Formula  Symmetry  Case  Functional  Remark  Conduction-band effective mass [m_e]
Cs<sub>2</sub>Cd<sub>2</sub>SPo<sub>2</sub>  C2/m  -  GGA-PBEsol  -  0.14
Pb<sub>8</sub>Cd<sub>2</sub>TeS<sub>3</sub>Se<sub>6</sub>  Pm  -  r²SCAN  -  0.23
ScCuSeS  Cm  -  r²SCAN+D3(BJ)-ATM  doubtful  0.71
CdI2-type HfS<sub>2</sub>  -  two-dimensional crystal, 3 ML  r²SCAN+D3(BJ)  -  0.47
Cd<sub>4</sub>ZnSe<sub>5</sub>  I-4  -  PBEsol+D3(BJ)  -  0.06
SrZnO<sub>2</sub>  R-3m  -  GGA-PBEsol  -  0.52
CuAg<sub>3</sub>Cd<sub>2</sub>I<sub>8</sub>  C2  -  GFN1-xTB (tight binding)  -  0.48
Rb2InBiI6  Fm-3m  -  mBJ  -  0.13
CuHg<sub>2</sub>AlS<sub>4</sub>  I-4  -  GGA-PBEsol  doubtful: the gap is so narrow that the bands may be inverted  0.05
Al<sub>6</sub>P<sub>2</sub>As<sub>3</sub>Sb  Pmm2  -  LAK  doubtful  0.34
Y4S3O4  Amm2  -  GGA-PBEsol  -  0.33
HfVSn<sub>2</sub>O<sub>8</sub>  Immm  -  vdW-DF2  doubtful  5.64
RaCaScSbO<sub>6</sub>  F-43m  -  r²SCAN-L  -  0.60
Mo<sub>2</sub>SSe<sub>2</sub>Te  Cm  -  rVV10  -  0.67
Sr3Lu4O9  R32  -  r²SCAN  -  0.46
alpha-V2O5  Pmmn  -  r²SCAN+D3(BJ)  -  2.74
Cd<sub>6</sub>ZnHgS<sub>6</sub>Te<sub>2</sub>  P1  -  r²SCAN  -  0.12
BaBi<sub>2</sub>O<sub>4</sub>  C2/m  -  PBEsol+D3  -  0.43
YBiO<sub>2</sub>I<sub>2</sub>  P4mm  -  r²SCAN+D3(BJ)  -  0.27
Ag2CuTaTe4  P-42m, #111  -  r²SCAN  -  1.03
CaMnCl4  P2/m, #10  -  HSE  doubtful  1.09
Cs<sub>2</sub>KRbMg<sub>2</sub>Cd<sub>2</sub>Sb<sub>4</sub>  Fmm2  -  GGA-PBEsol  doubtful: the gap is so narrow that the bands may be inverted  0.14
Zr<sub>3</sub>S<sub>2</sub>Se<sub>4</sub>  C2/m  two-dimensional crystal, 3 ML  vdW-DF  doubtful  0.46
Mg<sub>2</sub>Cd<sub>2</sub>STe<sub>3</sub>  Cm  -  GGA-PBEsol  -  0.14
BaSr<sub>2</sub>CaS<sub>4</sub>  Cmmm  -  GAM  doubtful  0.48
BiNbO4  C2/c  -  r²SCAN  -  1.17
Pb4 S1 Se1 Te2  Cm  -  GGA-PBEsol  doubtful  0.12
In<sub>2</sub>Ga<sub>4</sub>Te<sub>3</sub>Se<sub>3</sub>  Cm  two-dimensional crystal, 2 ML  rev-vdW-DF2  -  0.21
BaMoO<sub>4</sub>  P2<sub>1</sub>/m  -  r²SCAN  doubtful  3.68
Na<sub>3</sub>BaCa<sub>2</sub>Sb<sub>2</sub>Bi  Amm2  -  r²SCAN  -  0.46
Cu<sub>2</sub>ZrF<sub>8</sub>  I422  -  r²SCAN  -  2.63
HBiSe<sub>2</sub>O<sub>6</sub>  Cmc2<sub>1</sub>  -  r²SCAN+D3(BJ)  doubtful: this method may have relaxed the cell to another structure than the given one  2.03